Simulation summary

Ni3PdCo3Fe [P-4m2]; WC; magnetic moment per atom 1.22 μ_B/atom
NbHf2TiO8 [P2]; r2SCAN; magnetic moment per atom 0.08 μ_B/atom